| Crystal | Symmetry | Case | Method | Energy relative to the unstrained cell [meV/atom] | Mean in-plane stress, positive in tension [GPa] |
|---|---|---|---|---|---|
| ordered Ge₂.₅Sn₀.₅N₄ | #6 | +1% biaxial strain in (100), no Poisson relaxation | r2SCAN | 3.303 | 4.034 |